Calculated properties

At the r2SCAN level, monoclinic Al₄Ga₅InP₆Sb₄ [No. 8] shows a mixing enthalpy with respect to R3m In₃Al₂P₃Sb₂ and R3m Ga₃Al₂P₃Sb₂ of -2.424 meV per atom.